compound & space group & method & remark & formation energy [eV/atom] \\
\hline
TiNbCoAl3 & Amm2 & SevenNet-0 (machine-learned potential) & doubtful: it relaxed to a cell whose proportions differ from the given one's by over 8% & -0.45 \\
GaGeSb3Te7 & P3m1 & rev-vdW-DF2 & - & -0.13 \\